formula & system & functional & remark & result \\
\hline
rutile SnO2(110) with 4.7 nm⁻² terminal OH and 4.7 nm⁻² bridging OH & RuO4 adsorbed, 1.29 nm² cell & transition-state theory on ωB97M-V//r2SCAN+rVV10 & not checked against measurements; sensitive to the slab's thickness & molecular desorption activation energy from the local Arrhenius slope at 250 °C 0.33 eV; log10(k_des/s⁻¹) for molecular desorption at 150 °C 11.3; log10(k_des/s⁻¹) for molecular desorption at 250 °C 12.1; log10(k_des/s⁻¹) for molecular desorption at 350 °C 12.6; log10(k_des/s⁻¹) for molecular desorption at 450 °C 12.9 \\
amorphous MoO3 with an OH density of 4.1 nm⁻², as a model of native Mo oxide & reaction Ru(tmm)(CO)3 → Ru(tmm)(CO)2* + CO (Ru(tmm)(CO)3 = tricarbonyl(trimethylenemethane)ruthenium) at a full inhibitor layer of aniline (bound by aniline + OH* → C6H6N* + H2O; 2.7 per nm²), 1.46 nm² cell & optB88-vdW//r2SCAN+rVV10 & not checked against measurements; from a constrained structure, not a true saddle; one patch of a glass that a learned potential made & ΔE‡ relative to the separated reactants 0.73 eV; activation energy from the adsorbed state 1.76 eV; inhibitor-induced shift in transition-state energy (inhibited minus uninhibited surface, each at its best site) 0.25 eV \\
bare TiN(100) & reaction MoCl5 → MoCl4* + Cl* at a full inhibitor layer of iodoethane (bound by EtI → C2H5* + I*; 1.7 per nm²), less one molecule per cell,, 1.78 nm² cell & rev-vdW-DF2//r2SCAN+rVV10 & not checked against measurements; its electronic state is in doubt; the inhibitors move aside, over an unknown barrier & ΔE, separated reactants → adsorbed products -5.63 eV \\
a-HfO2 surface covered with fluorine at 6.7 atoms/nm² & reaction [C4H9S]* + MoCl5 → Cl* + [C4H9S]MoCl4 at a full inhibitor layer of butanethiol (bound by BuSH + F* → C4H9S* + HF; 4.2 per nm²), less one molecule per cell,, 1.19 nm² cell & r2SCAN+rVV10 & not checked against measurements; one patch of a glass that a learned potential made; the slab has a lower form & ΔE, separated reactants → adsorbed products -1.24 eV; reaction energy to the fully separated products, referenced to the separated reactants -0.21 eV \\
dried a-SiO2 with strained, exposed Si sites and 1.4 free OH/nm² & bis(ethylbenzene)molybdenum adsorbed, 1.45 nm² cell & HSE06-D3(BJ)//r2SCAN+rVV10 & not checked against measurements; one patch of a glass that a learned potential made; the slab has a lower form & adsorption energy of the intact molecule, negative when bound -1.13 eV \\
bare c-TaN(100) (distorted) & reaction Ru(dmbd)(CO)3 → RuC9H10O3* (in which its C bonds to the surface's N; Ru(dmbd)(CO)3 = tricarbonyl(2,3-dimethylbutadiene)ruthenium), 1.54 nm² cell & r2SCAN+rVV10 & this method missed its lab check on barriers; a structure isn't fully relaxed; the ideal slab's distortion is peculiar to this cell & ΔE‡ relative to the separated reactants -1.93 eV \\
clean (110) surface of tungsten & reaction [C4H9S]* + MoOF4 → F* + [C4H9S]MoOF3* at a full inhibitor layer of butanethiol (bound by BuSH → C4H9S* + ½ H2; 6.1 per nm²), 1.48 nm² cell, gas at 10 Pa & transition-state theory on r2SCAN+rVV10 & not checked against measurements; from a constrained structure, not a true saddle; the adsorbed precursor is ionized, so this holds only at about one per cell; the top may be a constrained point on the way into the layer; with estimated vibrations & log10 of the prefactor of the reaction from the adsorbed state in s⁻¹ at 400 °C 11.0; base-10 logarithm of the unimolecular rate constant from the adsorbed state in s⁻¹ at 400 °C -3.1 \\
disordered RuO2 layer on Ru(0001), with 3.8 OH per nm² (a model of ruthenium's native oxide) & reaction CoCp2 → C10H9Co* + H* (by C-H scission, and then H2O leaves to the gas, taking the surface's OH with it; CoCp2 = bis(cyclopentadienyl)cobalt), 1.57 nm² cell & rev-vdW-DF2//r2SCAN+rVV10 & not checked against measurements; its electronic state is in doubt; one patch of a glass that a learned potential made & ΔE, separated reactants → adsorbed products -1.26 eV; reaction energy to the fully separated products, referenced to the separated reactants -1.08 eV; E_des of the gaseous product 0.17 eV \\
clean (111) surface of copper & reaction 2 PC6H6O3* → PC6H6O2* + PC6H5O3* + HO* at a full inhibitor layer of phenylphosphonic acid (bound by PhPO3H2 → PC6H6O3* + ½ H2; 4.7 per nm²), 1.48 nm² cell & r2SCAN+rVV10 & this method missed its lab check on layers' densities and losses; other bonds change too; the products may lie far above their lowest places & reaction energy excluding product desorption 2.16 eV \\
ZnO(0001) (wurtzite, hydroxylated, bridging OH 5.6/nm²) & HfCl4 adsorbed on a full inhibitor layer of butanethiol (bound by BuSH + OH* → C4H9S* + H2O; 5.5 per nm²), 1.44 nm² cell, gas at 10 Pa & transition-state theory on optB88-vdW//r2SCAN+rVV10 & not checked against measurements; the polar slab has an unscreened field; with estimated vibrations & log10 θ_mol,eq (fractional, non-reactive) at 250 °C -9.1 \\
OH-terminated wz-CoO(0001), 5.7 bridge-bonded OH per nm², a model for cobalt's native oxide & reaction MoO2Cl2 → MoO2Cl* + Cl* at a full inhibitor layer of acetylacetone (enol) (bound by Hacac + OH* → C5H7O2* + H2O; 2.8 per nm²), less one molecule per cell,, 1.40 nm² cell & rev-vdW-DF2//r2SCAN+rVV10 & not checked against measurements; from a constrained structure, not a true saddle; this method nearly closes the oxide's gap & ΔE‡ relative to the separated reactants -2.31 eV; inhibitor-induced shift in transition-state energy (inhibited minus uninhibited surface, each at its best site) -0.24 eV \\
Ge(100)-(2×1):H with one H per dimer atom & reaction Mo(CO)6 → Mo(CO)5* + CO, 1.28 nm² cell & rev-vdW-DF2//r2SCAN+rVV10 & r2SCAN+rVV10 missed its lab check on barriers & activation energy from the adsorbed state 1.34 eV; ΔE‡ relative to the separated reactants 0.99 eV \\